First-principles data

With r²SCAN+U, we obtain for Ce3AmZr4O14 [R-3m] a mean electron effective mass of 17.00 m_e.